{"compound": "monoclinic Rb2NaTl3Cl6", "space_group": "C2/m, #12", "method": "r2SCAN+rVV10", "formation energy [eV atom⁻¹]": -1.69}
{"compound": "rhombohedral SrGe2 (strontium digermanide)", "space_group": "R-3m, #166", "method": "r2SCAN", "imaginary part of the interband dielectric function at 3 eV": 19, "imaginary part of the interband dielectric function at 5 eV": 7.9}